With PW6B95-D3(BJ)//ωB97X-D3(BJ), we obtain for an intermediate of the gas-phase ligand exchange Ni(tmeda)Cl2 + AlI3 → Ni(tmeda)ClI + AlClI2 (triplet, with both the old and the new bonds; tmeda: tetramethylethylenediamine) (remark: not checked against measurements) a H − H(separated reactants) at 298 K of -146.4 kJ/mol. Calculations on the etch step (*N)2SiF2 + ClF3(g) → (*N)SiF3 + *N(ClF2) (ClF3 breaking the Si-N back bond; once the site has reacted with 1 HF) on amorphous Si3N4 surface with 4.3 F/nm² and 4.3 NH/nm² (at the silicon atom that originally has 1.58 and 1.58 Å Si-F bonds and 1.72 and 1.74 Å Si-N bonds, losing the 1.72 Å bond, 1.16 nm² per cell) with RPBE//r²SCAN+rVV10 (remark: r2SCAN+rVV10 missed its lab check on barriers; a lower path may exist; its edge-sharing tetrahedra may be unusually reactive; one patch of a glass that a learned potential made; one site of one small amorphous model; the surface is metastable, as it has a lower form) yield an Ea (from the adsorbed state) of 0.73 eV, a barrier height relative to the separated reactants of 0.79 eV, a reverse barrier of 1.98 eV and an overall energy barrier (largest rise from any state to a later one) of 0.79 eV. With GGA-PBEsol, we obtain for the band of the symmetric Mo-Si stretch of SiH bonded to four Mo (one mode per cell) at the reacting site after the step SiH2Cl* → SiH2* + Cl* (earlier: SiH2Cl2 dissociates at its bond to Cl) on Mo(110) (clean) (cell covering 1.1 square nanometres) (remark: the product may have lower forms) a bond length averaged over the stretching bonds of 2.595 Å. With r²SCAN on r²SCAN+rVV10 geometries, we obtain for the adsorbed product of the step OH* → O* + H* (earlier: OH is adsorbed alone) on bare Co(0001) (coverage 1.19 per nm²) (remark: the product may have lower forms) an electron work function (EWF) with adsorbate of 5.19 eV. Calculations on the aqueous conversion of [Al(C10H13N2O8)(H2O)] (octahedral, singlet, ligand bound by 2 amine N and 3 carboxyl O, protonated at carboxyl O) to [Al(C10H13N2O8)] (octahedral, singlet, ligand bound by 2 amine N and 4 carboxyl O, protonated at carboxyl O) (balanced by liquid water; ligand, in any protonation state: ethylenediaminetetraacetate) with ωB97M-V/SMD//B3LYP-D4 with no outer waters (remark: not checked against measurements) yield a Gibbs energy change under standard-state conditions at 25 °C of 0.4 kJ/mol. Calculations on a single Co adatom on Pt(111) under 1.5% of biaxial compression with transition-state theory on RPBE with r²SCAN+rVV10's prefactor (remark: not checked against measurements) yield a k_hop per path along the easiest direction (T = 25 °C) of 2.8e+09 s⁻¹, a k_hop per path along the easiest direction (T = 100 °C) of 1.1e+10 s⁻¹ and a k_hop per path along the easiest direction (T = 250 °C) of 4.9e+10 s⁻¹. Calculations on one He atom on free-standing single-layer 1H-MoS2 bearing one top-face O-for-S substitution (at the physisorption minimum on the top side) with r²SCAN+rVV10 yield a perpendicular height above the median plane of the sheet of 4.08 Å, a lateral offset from the center of the defect of 0.43 Å, an atoms-in-molecules (Bader) charge of the helium atom of 0.00 e, a nearest-neighbor distance from guest He to sheet O of 3.02 Å, a nearest-neighbor distance from guest He to sheet S of 3.66 Å and a greatest distance by which a membrane atom is displaced of 0.00 Å. With transition-state theory with Eckart tunneling on ωB97M-V//ωB97X-D3(BJ), we obtain for the gas-phase ligand exchange ZrF4 + BCl3 → ZrClF3 + BCl2F (remark: not checked against measurements; overstated, as the saddle lies below the reactants) a log10 of the per-collision reaction probability at 100 °C in the high-pressure limit of -2.8, a log10 of the per-collision reaction probability at 200 °C in the high-pressure limit of -3.1, a log10 of the per-collision reaction probability at 300 °C in the high-pressure limit of -3.3 and a log10 of the per-collision reaction probability at 400 °C in the high-pressure limit of -3.4.